Simulation summary

| compound | functional | ideal work of separation (W<sub>sep</sub>) [J/m^2] | shortest film–substrate distance [Å] | interface dipole potential step ΔV [eV] |
|---|---|---|---|---|
| InSbS<sub>3</sub> (001) (Pnma) grown on SiO<sub>2</sub> (10-10) (P3<sub>2</sub>21) | r2SCAN+rVV10 | 0.693 | 2.04 | 0.923 |
| Si (100) (Fd-3m) grown on Sr<sub>2</sub>Ta<sub>2</sub>O<sub>7</sub> (010) (Cmcm) | r2SCAN+rVV10 | 0.937 | 1.72 | 1.72 |